Q: What does r²SCAN give for the thallium neptunium fluoride Tl<sub>3</sub>NpF<sub>7</sub> (space group Cm, #8)?
A: The electron effective mass m<sub>n</sub>* (density of states) is 36 m0, the N<sub>C</sub> (300 K) is 5.4e+21 cm^-3, the spacing of the two lowest conduction bands in the spin channel of the CBM is 0.00 eV, the valence-band density-of-states effective mass is 28 m0, the 300 K effective density of valence-band states N<sub>V</sub> is 3.6e+21 cm^-3 and the spacing between the uppermost valence band and the next one of like spin is 0.00 eV.

Q: What does r²SCAN+U give for the iron vanadium oxide Fe<sub>2</sub>V<sub>4</sub>O<sub>13</sub> (space group P2<sub>1</sub>/c, #14)?
A: The electron effective mass m<sub>n</sub>* (density of states) is 9.2 m0, the N<sub>C</sub> (300 K) is 7e+20 cm^-3, the spacing of the two lowest conduction bands in the spin channel of the CBM is 0.00 eV, the effective mass (holes) is 6.6 m0, the valence-band density-of-states effective mass is 6.1 m0 and the 300 K effective density of valence-band states N<sub>V</sub> is 3.7e+20 cm^-3.

Task: estimate the r²SCAN result for the lithium tantalum niobium oxide Li<sub>2</sub>TaNbO<sub>6</sub> (space group R3, #146).
Answer: electron effective mass m<sub>n</sub>* (density of states) 6.9 m0, N<sub>C</sub> (300 K) 4.6e+20 cm^-3, energy of the next conduction band above the lowest one 0.00 eV, effective mass (holes) 3.2 m0, valence-band density-of-states effective mass 4.6 m0 and 300 K effective density of valence-band states N<sub>V</sub> 2.5e+20 cm^-3

Task: estimate the r²SCAN result for In<sub>2</sub>GeF<sub>6</sub> (space group P-3m1, #164).
Answer: electron effective mass m<sub>n</sub>* (density of states) 0.83 m0, N<sub>C</sub> (300 K) 1.9e+19 cm^-3, energy of the next conduction band above the lowest one 1.62 eV, effective mass (holes) 3.2 m0, valence-band density-of-states effective mass 18 m0 and 300 K effective density of valence-band states N<sub>V</sub> 1.9e+21 cm^-3

Task: estimate the r²SCAN+rVV10 result for the cesium cerium silver sulfide Cs<sub>3</sub>Ce<sub>2</sub>AgS<sub>6</sub> (space group C2/m, #12).
Answer: electron effective mass m<sub>n</sub>* (density of states) 22 m0, N<sub>C</sub> (300 K) 2.7e+21 cm^-3, energy of the next conduction band above the lowest one 0.00 eV, effective mass (holes) 2.6 m0, valence-band density-of-states effective mass 7.0 m0 and 300 K effective density of valence-band states N<sub>V</sub> 4.7e+20 cm^-3

Task: estimate the r²SCAN+U result for the nickel titanium oxide Ni<sub>15</sub>Ti<sub>4</sub>O<sub>24</sub> (space group P-3m1, #164).
Answer: electron effective mass m<sub>n</sub>* (density of states) 6.1 m0, N<sub>C</sub> (300 K) 3.8e+20 cm^-3, spacing of the two lowest conduction bands in the spin channel of the CBM 0.05 eV, energy separation to the opposite-spin conduction band minimum 0.02 eV, effective mass (holes) 3.2 m0 and valence-band density-of-states effective mass 2.8 m0

Q: What does r²SCAN give for the potassium uranium molybdenum oxide K<sub>2</sub>U<sub>2</sub>MoO<sub>10</sub> (space group P2<sub>1</sub>/c, #14)?
A: The electron effective mass m<sub>n</sub>* (density of states) is 15 m0, the N<sub>C</sub> (300 K) is 1.5e+21 cm^-3, the energy of the next conduction band above the lowest one is 0.00 eV, the effective mass (holes) is 7.0 m0, the valence-band density-of-states effective mass is 7.4 m0 and the 300 K effective density of valence-band states N<sub>V</sub> is 5.1e+20 cm^-3.

Task: estimate the r²SCAN+rVV10 result for C4H6B12Cs2I12N2 (space group C2/m).
Answer: electron effective mass m<sub>n</sub>* (density of states) 0.60 m0, N<sub>C</sub> (300 K) 1.2e+19 cm^-3, energy of the next conduction band above the lowest one 1.95 eV, effective mass (holes) 3.3 m0, valence-band density-of-states effective mass 3.3 m0 and 300 K effective density of valence-band states N<sub>V</sub> 1.5e+20 cm^-3

Task: estimate the r²SCAN+U result for Ce2(SeO3)3 (space group Pnma).
Answer: electron effective mass m<sub>n</sub>* (density of states) 18 m0, N<sub>C</sub> (300 K) 1.9e+21 cm^-3, spacing of the two lowest conduction bands in the spin channel of the CBM 0.00 eV, energy separation to the opposite-spin conduction band minimum 0.35 eV, valence-band density-of-states effective mass 17 m0 and 300 K effective density of valence-band states N<sub>V</sub> 1.8e+21 cm^-3

Q: What does r²SCAN give for BaAg(SO<sub>4</sub>)<sub>2</sub> (space group C2/m, #12)?
A: The electron effective mass m<sub>n</sub>* (density of states) is 12 m0, the N<sub>C</sub> (300 K) is 1e+21 cm^-3, the spacing of the two lowest conduction bands in the spin channel of the CBM is 4.30 eV, the effective mass (holes) is 9.0 m0, the valence-band density-of-states effective mass is 9.6 m0 and the 300 K effective density of valence-band states N<sub>V</sub> is 7.5e+20 cm^-3.

Q: What does r²SCAN give for sinnerite (Cu<sub>6</sub>As<sub>4</sub>S<sub>9</sub>)?
A: The electron effective mass m<sub>n</sub>* (density of states) is 2.0 m0, the N<sub>C</sub> (300 K) is 6.9e+19 cm^-3, the energy of the next conduction band above the lowest one is 0.04 eV, the effective mass (holes) is 0.74 m0, the valence-band density-of-states effective mass is 1.3 m0 and the 300 K effective density of valence-band states N<sub>V</sub> is 3.5e+19 cm^-3.

Task: estimate the r²SCAN result for the potassium sodium titanium oxide KNaTiO<sub>3</sub> (space group C2/c, #15).
Answer: electron effective mass m<sub>n</sub>* (density of states) 5.8 m0, N<sub>C</sub> (300 K) 3.5e+20 cm^-3, energy of the next conduction band above the lowest one 0.41 eV, effective mass (holes) 2.8 m0, valence-band density-of-states effective mass 4.2 m0 and 300 K effective density of valence-band states N<sub>V</sub> 2.2e+20 cm^-3

Q: What does r²SCAN give for La<sub>4</sub>TiO<sub>4</sub>Se<sub>4</sub> (space group C2/m, #12)?
A: The electron effective mass m<sub>n</sub>* (density of states) is 2.9 m0, the N<sub>C</sub> (300 K) is 1.2e+20 cm^-3, the energy of the next conduction band above the lowest one is 1.11 eV, the effective mass (holes) is 1.5 m0, the valence-band density-of-states effective mass is 4.1 m0 and the 300 K effective density of valence-band states N<sub>V</sub> is 2.1e+20 cm^-3.

Q: What does r²SCAN+rVV10 give for the cadmium selenide CdSe (space group I4/m, #87)?
A: The electron effective mass m<sub>n</sub>* (density of states) is 0.16 m0, the N<sub>C</sub> (300 K) is 1.6e+18 cm^-3, the energy of the next conduction band above the lowest one is 2.15 eV, the effective mass (holes) is 0.63 m0, the valence-band density-of-states effective mass is 1.1 m0 and the 300 K effective density of valence-band states N<sub>V</sub> is 2.7e+19 cm^-3.
When CdSe (P63mc) is measured, the hole mass is 0.6 m_e.

Task: estimate the r²SCAN+rVV10 result for the yttrium indium chloride YInCl<sub>4</sub> (space group C2/c, #15).
Answer: electron effective mass m<sub>n</sub>* (density of states) 2.8 m0, N<sub>C</sub> (300 K) 1.2e+20 cm^-3, energy of the next conduction band above the lowest one 0.00 eV, effective mass (holes) 2.5 m0, valence-band density-of-states effective mass 3.0 m0 and 300 K effective density of valence-band states N<sub>V</sub> 1.3e+20 cm^-3

Task: estimate the r²SCAN result for K3NaPu2O6 (potassium sodium plutonium oxide) (space group C2/m).
Answer: electron effective mass m<sub>n</sub>* (density of states) 12 m0, N<sub>C</sub> (300 K) 1e+21 cm^-3, spacing of the two lowest conduction bands in the spin channel of the CBM 0.09 eV, energy separation to the opposite-spin conduction band minimum 1.19 eV, effective mass (holes) 2.5 m0 and valence-band density-of-states effective mass 2.6 m0